Calculated properties

We ran HSE06 hybrid DFT on Al₃InP₃Sb (space group Amm2, No. 38) and found that its calculated band gap is 0.52 eV.

When SnSc₂Si₃O₁₁ (space group P1, No. 1) (using the Al₂SnSi₃O₁₁ cell parameters) is calculated with DD-r2SCANH, the calculated band gap is 7.19 eV.